{"formula": "lithium scandium selenide LiScSe2", "sg": "No. 156", "xc": "HSE06's gap, shifted by Allen-Heine-Cardona theory (PBEsol) and a learned potential's expansion (of a structure that only it relaxed)", "calculated 300 K electronic bandgap [eV]": 2.31}